Compound & Space group & Functional & Optical reflectivity R at 450 nm [%] & Optical reflectivity R at 550 nm [%] & Optical reflectivity R at 633 nm [%] & Optical reflectivity R at 650 nm [%] \\
\hline
HfNb$_{2}$Al$_{2}$ & P4/mbm & r2SCAN meta-GGA & 47 & 45 & 45 & 45 \\